| crystal | space group | theory | remark | enthalpy of formation [eV atom⁻¹] |
|---|---|---|---|---|
| As3Ga5InP3 | Pm | DFT (PBEsol) | - | -0.32 |
| Pb2TiSnO6 | P4mm | DFT (PBE) | doubtful: it includes the strain energy of another functional's geometry | -1.80 |
| TaVN2 | P-6m2 | DFT-LDA | doubtful: it includes the strain energy of another functional's geometry | -1.50 |
| Ag7Fe2O6Rb | C2/m | PBE+U | - | -0.63 |